DFT results

hexagonal CdS (P6_3mc), I3 (T2) stacking fault on (0001) / HSE06 on r2SCAN geometries / electron potential energy discontinuity at the fault, positive if higher on the cation-face side -0.082 eV
hexagonal SiC (P6_3mc), stacking fault (3,3) on (0001), 4H polytype, stacking in Zhdanov notation, counted towards the silicon face / PBEsol on r2SCAN geometries / electron potential energy discontinuity at the fault, positive if higher on the cation-face side -0.123 eV
BeO (P63mc), I2 stacking fault on (0001), under 3% tensile strain along the plane's normal, counting the work against that constant stress / PBEsol on r2SCAN geometries / electron potential energy discontinuity at the fault, positive if higher on the cation-face side -0.201 eV
cubic ZnS (F-43m), intrinsic stacking fault on (111) / HSE06 on r2SCAN geometries / electron potential energy discontinuity at the fault, positive if higher on the cation-face side 0.029 eV
hexagonal AlN (P6_3mc), extrinsic stacking fault on (0001) / HSE06 on r2SCAN geometries / electron potential energy discontinuity at the fault, positive if higher on the cation-face side -0.859 eV